[mBEEF] PbHg₂ZnS₄ in No. 160: hole mass (harmonic mean over directions) = 0.392 m_e
[TASK] HCl in Pnma, at 3 GPa: hole mass (harmonic mean over directions) = 1.437 m_e
[PBEsol+D3(BJ)] K₂LiGaF₆ in No. 225, pressurized to 7.5 GPa (remark: doubtful): hole mass (harmonic mean over directions) = 2.321 m_e
[DFT (r2SCAN)] In4AlP4As in R3m, +2% biaxial strain in the (11-20) plane, other dimensions held: hole mass (harmonic mean over directions) = 0.178 m_e, energy relative to the unstrained cell = 10.03 meV/atom, mean in-plane stress, positive in tension = 3.084 GPa
[TM] BaGa₂B₂S₇ in No. 155 (remark: doubtful): hole mass (harmonic mean over directions) = 4.621 m_e
[DFT-LDA] C₃H₅N₃O₈ in No. 36, pressurized to 8 GPa: hole mass (harmonic mean over directions) = 3.774 m_e
[DFT (r2SCAN)] AgAlSe₂O₈ in No. 12, pressurized to 2 GPa (remark: doubtful): hole mass (harmonic mean over directions) = 4.634 m_e
[DFT (PBEsol)] Cs₃H₂F in No. 65: hole mass (harmonic mean over directions) = 0.564 m_e, energy relative to the I4/mmm order = 0.095 meV/atom
[TM] RbBrF in No. 139: hole mass (harmonic mean over directions) = 2.085 m_e
[DFT-LDA] PbSnS₂ in No. 38, +0.5% biaxial strain parallel to (001) (remark: doubtful): hole mass (harmonic mean over directions) = 0.156 m_e
[DFT (PBEsol)] ordered BeAl₀.₅Ga₀.₅SiN₃ in No. 1: hole mass (harmonic mean over directions) = 0.820 m_e
[DFT (r2SCAN)] cubic potassium hexachlorostannate(IV) in No. 225 (remark: doubtful): hole mass (harmonic mean over directions) = 1.441 m_e